Computed values

When Cs5Cd2Tl11 (Amm2) (crystal structure from r2SCAN, cell edges a, c, b in order of increasing length) is calculated with HSE06, the product of bulk resistivity and electron mean free path for current along a, with constant mean free path is 23.6 ×10⁻¹⁶ Ω m², the product of bulk resistivity and electron mean free path for current along b, with constant mean free path is 292 ×10⁻¹⁶ Ω m², the ρ₀λ product along c (constant mean free path approximation) is 464 ×10⁻¹⁶ Ω m² and the ρλ (constant λ, from direction-averaged σ) is 62.7 ×10⁻¹⁶ Ω m².